First-principles data

Calculations on RhHgPb4 in I422 (+1.5% [100] uniaxial strain, lateral dimensions fixed) with PET-OMAD-S (machine-learned potential) yield an energy relative to the unstrained cell of 1.446 meV/atom and a uniaxial stress, positive in tension of 1.225 GPa.

With PET-MAD-S 1.6 (machine-learned potential), we obtain for HfGeN2 in P4/mmm an elastic constant C44 of 75.77 GPa, a Poisson's ratio (Hill average) of 0.280, a longitudinal speed of sound in a polycrystal of 6.041 km/s, a transverse speed of sound in a polycrystal of 3.339 km/s and an elastic Debye temperature of 488.9 K.

With MACE-MPA-0+D3(BJ) (machine-learned potential), we obtain for 8H-SiC (uniaxial [11-20] strain of +0.75%) an energy relative to the unstrained cell of 0.732 meV/atom and a uniaxial stress, positive in tension of 3.014 GPa.

Calculations on WGeSiO6 in P2 (ε_biax = +2% in the (001) plane) with PBE yield a longest distance from Si to its first shell of neighbours of 1.648 Å and a strain normal to the (001) plane of -1.512 %.